Q: What does PBEsol give for MnAu4 (space group I4/m)?
A: The ħω_p (majority spin) is 5.8 eV, the majority-spin DOS at EF is 0.15 per eV per atom, the electron-phonon coupling strength in the majority-spin channel is 0.14, the transport EPC parameter in the majority spin channel is 0.15, the Drude plasma energy ħω_p in the minority-spin channel is 3.1 eV and the density of states at the Fermi energy in the minority spin channel is 0.18 per eV per atom.

Task: estimate the r²SCAN+SOC result for electron transport in monoclinic BaMgP2O7 (space group P21/c).
Answer: Seebeck coefficient α for a doping density of 1e+18/cm³ at 900 K -554 μV K⁻¹, Seebeck coefficient α for a doping density of 1e+19/cm³ at 900 K -356 μV K⁻¹ and Seebeck coefficient α for a doping density of 1e+20/cm³ at 900 K -171 μV K⁻¹

Task: estimate the r²SCAN+SOC result for electrons in SiTe (space group Cmc21) (remark: The undoped crystal's own electrons and holes change the coefficient by 10 μV/K or more up to 10¹⁸ per cm³ at 600 K and up to 10¹⁹ at 900 K, and the second set's often at heavier doping and lower temperature too. Those values hang on the gap, and on giving electrons and holes the same relaxation time. r2SCAN usually makes a gap too narrow. HSE06 gives these bands a gap of 0.91 eV).
Answer: maximum S²σ/τ at 300 K 6.7 ×10¹⁰ W/(m K² s), maximum S²σ/τ at 600 K 20 ×10¹⁰ W/(m K² s) and maximum S²σ/τ at 900 K 43 ×10¹⁰ W/(m K² s)

Q: What does r2SCAN give for half-Heusler YNiBi (space group F-43m) (at 600 K)?
A: The median mean free path (MFP) of heat-conducting phonons is 16 nm, the median group velocity of heat-carrying phonons is 2.2 km s⁻¹ and the κ-weighted median phonon relaxation time is 6.4 ps.

Task: estimate the r2SCAN result for orthorhombic Ca2BiNbO6 (space group Cmc21).
Answer: max. thickness-shear k² 3.4 %, max. e31,f (clamped film) 0.48 C/m2 and maximum piezoelectric energy-harvesting figure of merit (FOM) 1.8 GPa

In the lab, BaO2 (tetragonal, I4/mmm) shows a density of 5.43 g/cm³.
Q: What does r2SCAN give for monoclinic BaO2 (space group C2/c)?
A: The convex hull distance ΔE_hull is 32 meV/atom, the cohesive energy Ec is 4.63 eV atom⁻¹ and the density is 5.65 g/cm3.

Q: What does r2SCAN give for Cu7Ge (space group Fm-3m)?
A: The absolute Raman scattering efficiency of the strongest line is 0 ×10⁻⁹ per cm per sr and the total Raman scattering efficiency S is 0 ×10⁻⁹ per cm per sr.

Task: estimate the r2SCAN result for rhombohedral NaSr3BiO6 (space group R-3c).
Answer: convex hull distance ΔE_hull 0.0 meV/atom, cohesive energy Ec 4.68 eV atom⁻¹, density 5.84 g/cm3 and DFT+SOC formation energy -2.294 eV atom⁻¹

Task: estimate the r2SCAN result for orthorhombic SrCaSi (space group Pnma).
Answer: 1D u_rms(Sr) at 298 K 0.118 Å, 1D u_rms(Ca) at 298 K 0.107 Å and 1D u_rms(Si) at 298 K 0.104 Å

Task: estimate the r2SCAN result for monoclinic CaAsP (space group C2) (evaluated at temperature T = 600 K).
Answer: lattice thermal conductivity (kL) 1.8 W/m-K, lattice thermal conductivity without isotope scattering 1.8 W/m-K, κph with boundary scattering for 100 nm grains 1.5 W/m-K, phonon thermal diffusivity 1.0 mm²/s, volumetric specific heat at constant volume 1.77 MJ/(m³ K) and heat-capacity-weighted relative anharmonic linewidth (% of phonon frequency) 4.1

Q: What does r²SCAN+rVV10 give for orthorhombic SrIn2S4 (space group Cccm) (evaluated at temperature T = 600 K)?
A: The lattice thermal conductivity along the a axis within a single 100 nm grain is 1.6 W/m-K, the lattice thermal conductivity along the b axis within a single 100 nm grain is 0.79 W/m-K and the κL along c in a single 100 nm grain is 0.85 W/m-K.

Q: What does r2SCAN give for cubic Ba2DySbO6 (space group Fm-3m)?
A: The ε∞ is 3.97, the ionic contribution to the dielectric constant is 17.8, the refr. index is 1.99, the refractive index anisotropy (Δn) is 0.000, the below-bandgap Fresnel reflectance is 0.110 and the electronic dipole polarizability is 17.8 Å³ per formula unit.

Q: What does r²SCAN+U give for triclinic AgCr(PO4)2 (space group P-1) (evaluated at temperature T = 300 K)?
A: The lattice thermal conductivity along the a axis within a single 100 nm grain is 3.8 W/m-K, the lattice thermal conductivity along the b axis within a single 100 nm grain is 5.4 W/m-K and the κL along c in a single 100 nm grain is 3.5 W/m-K.

Task: estimate the r²SCAN+U result for triclinic Mg7NiSi4O16 (space group P-1) (remark: without LO-TO splitting).
Answer: maximum zone-center phonon frequency (no LO-TO splitting) 983 cm^-1

Task: estimate the r²SCAN+U result for triclinic Ni3(AsO4)2 (space group P-1) (evaluated at temperature T = 600 K).
Answer: wavenumber below which vibrational modes carry 50% of the heat current 81 cm^-1 and wavenumber below which vibrational modes carry 90% of the heat current 237 cm^-1

Task: estimate the r2SCAN result for Sr3Al3Ge2SbO14 (space group P321).
Answer: max. thickness-shear k² 4.5 %, max. e31,f (clamped film) 0.61 C/m2 and maximum piezoelectric energy-harvesting figure of merit (FOM) 4.3 GPa

Q: What does r²SCAN+SOC give for electron transport in scheelite-type BaWO4 (space group I41/a)?
A: The maximum S²σ/τ at 300 K is 18 ×10¹⁰ W/(m K² s), the maximum S²σ/τ at 600 K is 25 ×10¹⁰ W/(m K² s) and the maximum S²σ/τ at 900 K is 23 ×10¹⁰ W/(m K² s).

Q: What does r2SCAN give for cubic Mg2FeH6 (space group Fm-3m)?
A: The minimum iron–hydrogen bond distance d_min is 1.55 Å and the minimum magnesium–hydrogen bond distance d_min is 2.25 Å.

Q: What does r²SCAN+rVV10 give for orthorhombic Ba2YInS5 (space group Cmc21)?
A: The enthalpy of formation is -2.05 eV atom⁻¹.

Task: estimate the r²SCAN+rVV10 result for monoclinic Ba2ZnSbN (space group P21/m) (evaluated at temperature T = 300 K).
Answer: median mean free path (MFP) of heat-conducting phonons 23 nm, median group velocity of heat-carrying phonons 1.9 km s⁻¹ and κ-weighted median phonon relaxation time 11 ps

Q: What does r2SCAN give for hexagonal LiSrP (space group P63/mmc)?
A: The ε∞ is 6.96, the ionic contribution to the dielectric constant is 12.7, the refr. index is 2.64, the refractive index anisotropy (Δn) is 0.237, the below-bandgap Fresnel reflectance is 0.203 and the electronic dipole polarizability is 10.6 Å³ per formula unit.

Q: What does r2SCAN give for trigonal KCdAu3(CN)6 (space group P312) (remark: without LO-TO splitting)?
A: The maximum zone-center phonon frequency (no LO-TO splitting) is 2232 cm^-1.

Task: estimate the r2SCAN result for monoclinic SiP2O7 (space group P21/c).
Answer: ν of the strongest IR band 1128 cm^-1, IR intensity of the most intense mode 1770 km/mol, total IR intensity 10337 km/mol and ωLO,max 1309 cm^-1

Q: What does r²SCAN+SOC give for electrons in BaCu2SnS4 (space group P3121) (remark: The undoped crystal's own electrons and holes change the coefficient by 10 μV/K or more up to 10¹⁸ per cm³ at 900 K, and the second set's often at heavier doping and lower temperature too. Those values hang on the gap, and on giving electrons and holes the same relaxation time. r2SCAN usually makes a gap too narrow. HSE06 gives these bands a gap of 1.60 eV)?
A: The Seebeck coefficient α for a doping density of 1e+18/cm³ at 600 K is -364 μV K⁻¹, the Seebeck coefficient α for a doping density of 1e+19/cm³ at 600 K is -181 μV K⁻¹ and the Seebeck coefficient α for a doping density of 1e+20/cm³ at 600 K is -59 μV K⁻¹.